Simulation summary

With rev-vdW-DF2, we obtain for Si-terminated TaSi₂(101̄2) with subsurface interstitial F (1.0 F atoms/nm², lowest-energy site 2.15–4.3 Å below the surface) (remark: a host atom moved far off its site) a vertical position of F above the clean surface's outermost atoms of -3.57 Å, a minimum F–Si interatomic distance of 1.78 Å and a QTAIM charge of F of -0.95 e.
With rev-vdW-DF2, we obtain for F in place of one Al atom 4.3 Å below the Al/Rh-terminated RhAl(110) surface a vertical position of F above the clean surface's outermost atoms of -4.39 Å, an off-site relaxation distance of fluorine of 0.08 Å, a minimum F–Rh interatomic distance of 2.60 Å, a minimum F–Al interatomic distance of 2.88 Å, a QTAIM charge of F of -0.71 e and a maximum displacement of the host atoms of 0.10 Å.
Calculations on F in place of one Ru atom 3.9 Å below the stepped Ru(10-15) surface with rev-vdW-DF2 yield a vertical position of F above the clean surface's outermost atoms of -4.06 Å, an off-site relaxation distance of fluorine of 0.64 Å, a minimum F–Ru interatomic distance of 2.24 Å, a QTAIM charge of F of -0.69 e and a maximum displacement of the host atoms of 0.14 Å.
Calculations on one fluorine atom incorporated on the aluminum sublattice of CoAl at 4.1 Å below the Al/Co-terminated (110) face (off-site relaxation of F) with rev-vdW-DF2 yield a vertical position of F above the clean surface's outermost atoms of -3.32 Å, an off-site relaxation distance of fluorine of 1.02 Å, a minimum F–Al interatomic distance of 1.89 Å, a minimum F–Co interatomic distance of 2.10 Å, a QTAIM charge of F of -0.85 e and a maximum displacement of the host atoms of 0.18 Å.
Calculations on F in place of one Rh atom 4.0 Å below the Rh(110) surface with rev-vdW-DF2 yield a vertical position of F above the clean surface's outermost atoms of -4.47 Å, an off-site relaxation distance of fluorine of 0.52 Å, a minimum F–Rh interatomic distance of 2.23 Å, a QTAIM charge of F of -0.66 e and a maximum displacement of the host atoms of 0.07 Å.